First-principles data

| crystal | space group | system | functional | calculated band gap [eV] |
|---|---|---|---|---|
| Cd4SnSe2Te3 | R3m | - | r2SCAN | 0.00 |
| C2N4O4S3 | C2/c | at 3 GPa | r²SCAN+D3(BJ) | 1.69 |